According to DFT-HSE06, S substituting for O (S_O) (2-fold site) in triclinic H₈CdCuO₄Cl₄ in P1̄, No. 2 (1-in-8 replacement) (remark: doubtful) has a computed widest gap near the Fermi level of 3.179 eV.
At the HSE06+D3(BJ) level, trigonal In₁₅CdSe₁₆ in P3m1, No. 156 shows a computed widest gap near the Fermi level of 0.753 eV and a computed gap between filled and empty levels of 0.000 eV.
At the TPSSh level, a neutral As-site vacancy (V_As) in monoclinic CsAsH₂ in Cm, No. 8 (48-atom host supercell) (remark: doubtful: the k-mesh, or the interpolation on it, may be too coarse) shows a computed widest gap near the Fermi level of 2.083 eV.
At the DFT-HSE06 level, Sc substituting for Ba (Sc_Ba) in tetragonal TiBaO₃ (1-in-8 replacement) shows a computed widest gap near the Fermi level of 3.631 eV and a computed gap between filled and empty levels of 0.000 eV. As measured, TiBaO3 (P4mm) has a band gap of 3.3 eV (n-type).